Simulation summary

According to r²SCAN, a Zn-for-Cu substitution (Zn_Cu) in Cr1 Cu2 Ga1 O4 [C2/m, monoclinic] (sublattice concentration 1/8) has a cell parameter a of 5.118 Å, a b-axis length of 2.981 Å, a lattice constant c of 11.48 Å, an avg. dopant–NN distance (2 neighbors) of 1.958 Å and a lattice volume change on a per-atom basis of 0.874 %.
According to r²SCAN, a Ga-for-In substitution (Ga_In) (site 2 of 4) in In4 N3 P1 [P3m1, trigonal] (sublattice concentration 1/16) has a cell parameter a of 3.649 Å, a lattice constant c of 12.13 Å, an avg. dopant–NN distance (3 neighbors) of 2.043 Å and a lattice volume change on a per-atom basis of -1.682 %.